DFT results

Within derived from HSE06, and from the study of self-trapping (r²SCAN, with the carrier's self-interaction removed), with any spin-orbit correction, K₁₇CuC₁₈O₁₈N₁₈ in C2 is found to have a computed separation of the self-trapped hole level from the CBM (any SOC correction included in the gap) of 2.15 eV.
Within DFT-r2SCAN, MgSnI4 in P21/m is found to have a magnetic moment of 0.00 μ_B/atom.
CuMgTeSe₃O₁₀ in P1 was studied in r²SCAN+U+rVV10, where its computed minimum direct band gap equals 2.24 eV.
Mg₂Pt₅ in Ibam was studied in DFT-r2SCAN, where its enthalpy of formation equals -0.50 eV per atom.